Simulation summary

Task: estimate the HSE06 on r²SCAN geometries result for an In atom (neighbours O at 2.07, 2.07, 2.07, 2.18 and 2.25 Å; nearest metal Ga at 2.96 Å; 6.23 Å from the defect) at an O vacancy holding one H (charge 0; as H on metal; the missing O was bonded to 2 In and 2 Zn; nearest metals Zn at 1.7 Å, Zn at 1.7 Å, In at 2.7 Å, Ga at 3.0 Å and In at 3.2 Å) in InGaZnO4 (amorphous, quench rate = 270 K/ps) (remark: a learned potential made the glass; the structure isn't a minimum in HSE06; it may ionize in a larger cell; this form is never the stable one in HSE06).
Answer: s-orbital spin population in the atom's PAW sphere 0.003 electrons, l = 1 projected spin population in the atom's PAW augmentation sphere 0.001 electrons and d-orbital spin population in the atom's PAW sphere 0.001 electrons